Computed values

## Si, Ti interstitial, charge +2, spin 1, about C3v symmetry, nucleus: Si with 4 Si at 2.34 to 2.47 Å and 1 Ti at 2.48 Å, 2.48 Å from the atom with the most spin, mean of 3 alike
PBEsol on HSE06 geometries results
spin-up minus spin-down electron count in the atom's Voronoi cell: 0.041 electrons